Computed values

compound, case, functional, remark, "O 1s binding energy shift without final-state effects, relative to the O average in the defect-free film [eV]", "O 1s binding energy shift in the initial-state approximation, relative to the same atom without the defect [eV]"
amorphous indium-gallium oxide (1:5 In:Ga), "O atom (bonded to 2 In and 1 Ga; 2.75 Å from the defect) at an O vacancy (charge 0; the missing O was bonded to 3 Ga; nearest metals Ga at 1.5 Å, Ga at 2.0 Å, Ga at 2.1 Å, In at 3.5 Å and Ga at 3.7 Å)", r2SCAN meta-GGA, not checked against measurements; a learned potential made the glass; with the core hole its sign may differ, -0.67, 0.24